First-principles data

Within DD-RSH-CAM, interstitial Ta (Ta_i) in MgSe2Zn [P-4m2, tetragonal] (ordered phase of the alloy) is found to have a r_min(Ta–Se), charge state q = +5 of 2.40 angstrom, a r_min(Ta–Se), charge state q = +4 of 2.45 angstrom, a r_min(Ta–Se), charge state q = +3 of 2.65 angstrom, a r_min(Ta–Se), charge state q = +2 of 2.75 angstrom, a r_min(Ta–Zn), charge state q = +1 of 2.56 angstrom and a r_min(Ta–Se), charge state q = 0 of 2.46 angstrom.
Interstitial Ta in MgZn3Se4 [P-43m] (an ordered alloy) was studied in HSE06 (remark: this charge state isn't settled), where its r_min(Ta–Se), charge state q = +3 equals 2.66 angstrom, its r_min(Ta–Se), charge state q = +2 equals 2.75 angstrom, its r_min(Ta–Zn), charge state q = +1 equals 2.53 angstrom and its r_min(Ta–Se), charge state q = -1 equals 2.57 angstrom.